PBEsol at r2SCAN's lattice run on hexagonal GaN, pair made of interstitial nitrogen and aluminum incorporated on the gallium sublattice, charge 0, C1 symmetry finished: nitrogen–nitrogen bond distance in the defect centre = 1.364 angstrom, average distance between the defect Al atom and 4 neighboring N atoms = 1.890 angstrom
r2SCAN+rVV10 run on a-HfO2 with 6.7 surface OH sites per nm², band of the Hf-Cl stretch of Cl bonded to Hf (mixed with the antisymmetric Hf-O stretch of OH bonded to two Hf; 2 modes per cell) at the reacting site before the step O-HfCl3* + H2O → O-HfCl2(OH)* + HCl (earlier: HfCl4 binds at O-H and loses Cl as HCl), 1.2 nm² cell (remark: such values missed their lab check in r2SCAN+rVV10; one small patch, and a learned potential made the glass; less sure, as it couples to atoms that were held) finished: intensity-weighted mean harmonic frequency = 372 cm-1, harmonic frequency of the deuterated isotopologue (D replacing H) = 357 cm-1
PBEsol on rescaled r2SCAN geometries run on TaSi2 in P6_222, no. 180, S at a vacancy trap on the Ta sublattice, S next to 5 Si and 1 Ta (remark: not checked against measurements) finished: binding energy of interstitial sulfur to the vacancy excluding ZPE (positive for attraction) = 3.95 eV, trapping energy of interstitial sulfur at the vacancy (positive if trapping is favourable, including r2SCAN zero-point energy) = 3.96 eV
r2SCAN run on NbN in Fm-3m, no. 225, in tension along [210], other stresses relaxed (remark: in r2SCAN the structure is unstable, or nearly so, even before it's strained) finished: ε_trans (⊥ load, ⊥ [001]) at ε_axial = +1% = -0.6 %, ε_trans (⊥ load, ⊥ [001]) at ε_axial = +2.5% = -1.4 %, ε_trans (⊥ load, ⊥ [001]) at ε_axial = +3.8% = -2.0 %, ε_trans (⊥ load, ⊥ [001]) at ε_axial = +4.4% = -2.3 %, ε_trans (⊥ load, ⊥ [001]) at ε_axial = +5% = -2.7 %, ε_trans (⊥ load, ⊥ [001]) at ε_axial = +6.2% = -3.4 %
PBEsol on HSE06 geometries run on hafnon (HfSiO4), pair made of an oxygen vacancy and boron incorporated on the silicon sublattice, charge 0, spin 1/2, about Cs symmetry, nucleus: Si with 4 O at 1.62 to 1.63 Å, 3.6 Å from the atom with the most spin (remark: the isotropic part lacks core polarization) finished: isotropic part of the ²⁹Si hyperfine tensor = -14.8 MHz, A_dip(²⁹Si) (A∥ = A_iso + 2A_dip) = -0.75 MHz
DD-r2SCAN run on HfZrO4 in Pc, no. 7, strontium incorporated on the hafnium sublattice, net spin 2 μB at charge +2 and 1 μB at charge +1 (remark: the same atoms are lower as another defect; such values missed their lab check) finished: vertical PL energy, conduction band electron captured by the defect at q = +2 = 3.82 eV
harmonic transition-state theory on optB88-vdW//rev-vdW-DF2 run on the reaction Al(CH3CH(CH2)CH3)3* → Al(CH3CH(CH2)CH3)2* + CH3CH(CH2)CH3* on Al/Sc-terminated Al3Sc(111) precovered with 3.4 N(CH3)2 per nm², 2.03 nm² cell (remark: the same calculation in rev-vdW-DF2 missed its lab check on clean surfaces' barriers; the layer rearranges into a higher form than its reference, and a lower one may exist; the barrier may be far too high, as the top wasn't joined to the reactant; getting through the layer probably has a higher barrier; no saddle, as the path falls straight to the products; may be too fast, as any rise to the separated fragments isn't counted) finished: base-10 logarithm of the forward reaction rate constant in s⁻¹ at 200 °C = 5.7, base-10 logarithm of the forward reaction rate constant in s⁻¹ at 300 °C = 6.4, base-10 logarithm of the forward reaction rate constant in s⁻¹ at 400 °C = 6.9, log10 γ (reaction probability per gas-phase collision with the surface, no blocking by the layer, 300 °C) = -5.9
harmonic transition-state theory on rev-vdW-DF2 run on SiH3Cl* → SiH3* + Cl* on Co/Si-terminated CoSi(100) with 3.2 Me-amd per nm², 1.56 nm² cell, Me-amd: N,N'-dimethylacetamidinate (remark: this method missed its lab check on clean surfaces' barriers; the layer has a lower arrangement that the search missed) finished: log10 γ (reaction probability per gas-phase collision with the surface, no blocking by the layer, 300 °C) = -4.7
rev-vdW-DF2//r2SCAN+rVV10 run on dried amorphous SiO2, with strained, exposed Si and 1.4 free OH per nm², reaction O-H* + SiH3(NiPr2) → O-SiH3* + HNiPr2 (first ligand exchange), 1.45 nm² cell (remark: not checked against measurements; a more strongly bound state lies off this path; may bind too strongly, as part of the slab is held; one patch of a glass that a learned potential made; the gas binds more strongly elsewhere, from where a barrier would be higher) finished: initial-state adsorption energy ΔE_ads (negative if energetically favourable) = -0.86 eV
PBEsol with a finer k-mesh on r2SCAN+rVV10 geometries run on a shorted capacitor of wurtzite Al0.67Sc0.33N (0001) between Ti-ended TiN(111) electrodes, 8 cation planes thick, ordered alloy with zigzag chains of the rarer cation, rock-salt TiN strained to fit the film, single domain, with Ga in place of all the outermost cations at its top interface (remark: not checked against measurements; the electrode is strained by up to 5.6%; an interface reacted) finished: ΔE (Pup state minus P_down state) = -1.46 J/m^2
r2SCAN+rVV10 run on GeSe glass, reaction Ge-Ge + CH3OH → Ge-OCH3 + H-Ge of one molecule with one Ge-Ge bond, at one 2.55 Å bond picked for a low transition state, with the attacked Ge bonded to 1 Se and 3 Ge, and the leaving Ge to 3 Se and 1 Ge at angles of 110°, 110° and 127° to the bond, in the product (remark: a learned potential made the glass; other bonds change too) finished: Bader effective charge of the Ge being attacked = 0.73 e, QTAIM charge of the leaving Ge atom = 1.16 e, Bader charge of the molecule-derived O = -1.17 e, partial charge (Bader) on the transferred H = -0.28 e
transition-state theory on HSE06-D3(BJ)//r2SCAN+rVV10 run on NH2/OH/NH-terminated a-Si2N2O (1.7, 3.4 and 3.4 groups/nm², respectively), etch step (*NH)2(*O)Si(OH) + HF(g) → (*NH)2SiF(OH) + *OH (HF breaking the Si-O back bond), at the Si that starts bonded to O at 1.62, O at 1.66, N at 1.70 and N at 1.73 Å, whose 1.66 Å bond breaks, 1.18 nm² cell (remark: r2SCAN+rVV10 missed its lab check on barriers; a higher saddle may lie on the way; its edge-sharing tetrahedra may be unusually reactive; one patch of a glass that a learned potential made; one site of one small amorphous model; the surface is metastable, as it has a lower form) finished: log₁₀[r(1 Torr, 250 °C)/s⁻¹] for reaction from the gas phase (r per free site) = -8.0, log₁₀[r(1 Torr, 600 °C)/s⁻¹] for reaction from the gas phase (r per free site) = -3.7, log10 of the forward rate constant (s⁻¹) at 25 °C, starting from the adsorbed reactant = -19.9, log10 of the forward rate constant (s⁻¹) at 250 °C, starting from the adsorbed reactant = -5.8, log10 of the forward rate constant (s⁻¹) at 600 °C, starting from the adsorbed reactant = 1.7
PBEsol in Quantum ESPRESSO on r2SCAN+rVV10 geometries run on short-circuited CoSi2/o-ZrO2/CoSi2 heterostructure (polar Pca2_1 phase, Si-terminated electrodes, all layers (001)-oriented), 8 cation planes thick, fluorite-type CoSi2 strained to fit the film, abrupt single-domain model, polarization counted from cubic fluorite (remark: not checked against measurements) finished: out-of-plane E-field in the film (negative if depolarizing) = 0.5 MV/cm
transition-state theory with Eckart tunneling on ωB97M-V//ωB97X-D3(BJ) run on oxidative addition [Ir(Me-amd)(CO)2] + SiH2Cl2 → [IrH(Me-amd)(SiHCl2)(CO)2] in the gas phase, Me-amd: N,N'-dimethylacetamidinate (remark: this method missed its lab check on rates; may be far slower at low pressure) finished: log10 k at 100 °C (high-pressure limit, k in cm³ molecule⁻¹ s⁻¹) = -19.5, log10 k at 200 °C (high-pressure limit, k in cm³ molecule⁻¹ s⁻¹) = -18.6, log10 k at 300 °C (high-pressure limit, k in cm³ molecule⁻¹ s⁻¹) = -18.1, log10 k at 400 °C (high-pressure limit, k in cm³ molecule⁻¹ s⁻¹) = -17.7
r2SCAN+rVV10//rev-vdW-DF2 run on the reaction Si2Cl6* → SiCl2SiCl3* + Cl* on Si-terminated Mo3Si(110) precovered with 3.0 CO per nm², 1.35 nm² cell (remark: the same calculation in rev-vdW-DF2 missed its lab check on clean surfaces' barriers; DFT didn't follow the whole path) finished: forward activation barrier from the adsorbed reactant = 0.10 eV
HSE06 run on wurtzite AlN, pair made of an aluminum vacancy and scandium incorporated on the aluminum sublattice, charge -2, spin 1/2, about C1 symmetry, nucleus: Sc with 5 N at 1.93 to 2.72 Å, part of the defect, 4.36 Å from the atom with the most spin finished: ∫(ρ↑ − ρ↓) dV over the atom's Voronoi cell = 0.001 electrons
ωB97M-V/SMD//B3LYP-D4 with no outer waters run on aqueous [Sb(C6H4O2)(OH)4]⁻, octahedral, singlet, ligand bound by 2 phenolic O; ligand, in any protonation state: catecholate finished: Wiberg bond index between Sb and the ligand's phenolic O = 0.49, lowest Sb–OH Wiberg bond index = 0.58, largest Sb–O(hydroxo) Wiberg bond index = 0.60
HSE06 run on substitutional carbon defect (C_Si) near the SiO2-on-SiC interface (4H polytype, (11-20) plane), 2.3 Å into the 4H-SiC from interface 1, at a site bonded to 4 C (remark: one site in one model; one charge is only metastable; this method missed its lab check) finished: +1/0 CTL referenced to the 4H-SiC VBM = -0.34 eV, +1/0 transition level below the CBM of 4H-SiC = 3.47 eV, (+1/0) charge transition level above the a-SiO2 VBM = 2.06 eV, energy from the +1/0 transition level up to the amorphous SiO2 CBM = 5.41 eV
r2SCAN on r2SCAN+rVV10 geometries run on bare Pd(111), surface Pd atom (bonded to H and 9 Pd; level with the adsorbate-free surface's top heavy atom; one of 8 alike) beside reacted Si2H6 (split into 2 × SiH (on Pd) and 4 × H (on Pd)), coverage 0.95 per nm² (remark: other products may be lower) finished: Bader effective charge of palladium in the ground state = 0.00 e, Bader charge on Pd in the core-hole state, including the charge of the hole = 0.18 e, initial-state ΔBE(Pd 3d5/2) range across like atoms (max − min) = 0.09 eV
r2SCAN run on one carbon atom introduced into the amorphous Ru37Ta37N26 structure, in one cell, at the most stable site, with nearby atoms Ru 2.05, Ru 2.12, Ta 2.13, Ru 2.16, Ta 2.29, Ta 2.29 Å away, without zero-point energy (remark: not checked against measurements; a learned potential made the glass) finished: E_sol per atom at the most stable site, diamond reference = -0.23 eV
LAK on r2SCAN+rVV10 geometries run on Te-site-doped 2H-MoTe2 (P63/mmc) with an atomic ratio F/(Te + F) of 1% (2.6×10²⁰ cm⁻³), bulk layered crystal, periodic array of neutral dopants, at the undoped r2SCAN+rVV10 lattice, site symmetry m, no spin-orbit coupling (remark: not checked against measurements; another form is close in energy, and other methods may prefer it) finished: conduction band velocity normalized to the undoped band's at the level one electron per dopant would reach (corrected for the dopant array's band folding) = 0.96, spectral weight retained by the unfolded CB at the energy that one electron per dopant would fill it to = 96 %, F character of the CB (at EF for 1 e⁻ per dopant) = 0.1 %, pre-doping CB weight on the replaced atom at EF for 1 e⁻ per dopant = 0.2 %
PBEsol on HSE06 geometries run on rutile TiO2 in P42/mnm, Fe on Ti's site, charge -1, spin 5/2, about D2h symmetry, nucleus: Ti with 6 O at 1.90 to 2.05 Å, 3.51 Å from the atom with the most spin, mean of 4 alike (remark: not checked against measurements) finished: ⁴⁷Ti quadrupolar coupling constant = -12.7 MHz
PBEsol run on Zn3 cluster adsorbed on clean RuO2(110), lowest flat-lying form (remark: the slab's magnetism may be an artefact) finished: minimum Zn–Zn distance within the cluster = 2.46 angstrom, minimum distance to surface O atoms = 1.88 angstrom, Bader charge transfer from the cluster to the support (positive when the cluster loses electrons) = 1.65 e, Σm_Hirshfeld over the cluster atoms (spin only) = 0.0 μ_B, adhesion energy from a single-point free-cluster reference at the supported geometry (positive if bound) = 4.72 eV
TASK run on H interstitial near where Al2SiO5 meets the (0001) face of GaN, 2.8 Å into the amorphous Al2SiO5 from interface 2, the N face, (000-1), of GaN against Al2SiO5, bonded to 1 O at charge +1, bonded to 1 Al at charge -1 (remark: one site in one model; its depth differs with its charge; the same calculation in HSE06 missed its lab check) finished: (+1/-1) charge transition level above the VBM of GaN = 2.84 eV
LAK on r2SCAN geometries run on amorphous indium gallium zinc oxide with an atomic ratio of In:Ga:Zn = 3:2:1, O atom (bonded to 2 In and 1 Zn; 2.95 Å from the defect) at interstitial H (charge -1; as a hydroxyl; nearest metals In at 2.5 Å, In at 2.6 Å, Ga at 2.6 Å, In at 2.6 Å and In at 2.8 Å) (remark: such values missed their lab check; a learned potential made the glass; it may ionize in a larger cell; metals trap two of the electrons, and in HSE06 such forms are almost never as stable as charge +1) finished: ¹⁷O quadrupolar coupling constant C_Q = 3.60 MHz
RPBE run on Al2Lu in Fd-3m, interstitial O next to a vacancy of Lu (remark: not checked against measurements) finished: ΔEf relative to the most stable O site (Al-rich limit set by E_f = 0 for a native defect) = 0.39 eV, ΔEf relative to the most stable O site (Lu-rich limit set by E_f = 0 for a native defect) = 2.37 eV, formation energy relative to the most stable O site, at the midpoint of the chemical potential range = 1.38 eV
optB88-vdW//rev-vdW-DF2 run on H2O adsorbed on Ir(111) already carrying 2.9 CH2CHCH2 adsorbates per square nanometre, 1.03 nm² cell (remark: the same calculation in rev-vdW-DF2 missed its lab check on clean surfaces) finished: chemisorption or physisorption energy (negative if bound) = -0.39 eV
harmonic transition-state theory on optB88-vdW//rev-vdW-DF2 run on surface reaction CHNC_ads → CH_ads + CN_ads at the Al/Ru-terminated (110) surface of RuAl (remark: the same calculation in rev-vdW-DF2 missed its lab check on barriers) finished: base-10 logarithm of the forward reaction rate constant in s⁻¹ at 200 °C = 9.0, base-10 logarithm of the forward reaction rate constant in s⁻¹ at 300 °C = 9.7, base-10 logarithm of the forward reaction rate constant in s⁻¹ at 400 °C = 10.2, log₁₀(k_−1/s⁻¹), reverse step, per site with θ = 1 for each reacting adsorbate, T = 300 °C = 0.9
PBEsol ΔSCF on HSE06 geometries run on film of SiO2 on (001) Si0.75Ge0.25 fully strained to Si, Si atom (bonded to 1 H at 1.47 Å, 2 O at 1.62 to 1.76 Å and 1 Si at 2.31 Å; bonded to the added H; 0.2 Å into the Si0.75Ge0.25 from the interface) at interstitial H (charge +1; 0.4 Å into the amorphous SiO2 from the interface) in a stack (remark: atoms' shifts narrowly missed their lab check; one small model of the interface; the alloy is an ordered stand-in; includes a wider rearrangement of the stack; the frozen core made Si's shifts 12% too large in test molecules) finished: ΔBE (Si 2p, same atom, with defect minus without) = 0.47 eV, contribution of initial-state effects to the silicon 2p XPS shift compared with the same atom without the defect = 0.62 eV, contribution of final-state screening to the silicon 2p XPS shift compared with the same atom without the defect = -0.15 eV
r2SCAN run on copper substituted on an Mo site at the coincidence interface of tetragonal MoSi2(110) with O-terminated low (α) quartz SiO2(0001), most stable site, one solute atom per 1.59 nm², matched at 9:7 surface cells, rotated by 19°, SiO2 strained by 4.4% and 4% (remark: an idealized interface, with no sites tried inside the SiO2; the partner has distorted) finished: minimum Cu-Si distance from the solute = 2.46 angstrom, minimum Cu-Mo distance from the solute = 2.68 angstrom, minimum Cu-O distance from the solute = 2.88 angstrom, QTAIM charge of the Cu solute = 0.03 e, Voronoi cell volume of the Cu solute = 16.7 Å^3
r2SCAN ΔSCF run on tetragonal GeO2, silver incorporated on the germanium sublattice, charge +1, atom: Ge with 6 O at 1.86 to 1.90 Å, 3.5 Å from the defect (remark: such values missed their lab check) finished: EB(Ge 2p) − EB(Ge 2p, perfect crystal) = 0.23 eV, initial-state contribution to the Ge 2p core-level shift relative to the perfect crystal = 0.28 eV, screening contribution to the Ge 2p binding-energy shift with respect to the pristine crystal = -0.05 eV
ωB97M-V with measured sublimation enthalpies run on CoH(PF3)4(g) + 4/3 O3(g) → Co(s) + 4 POF3(g) + 1/2 H2(g) (remark: this method missed its lab check) finished: ΔH(298 K) of reaction = -13.28 eV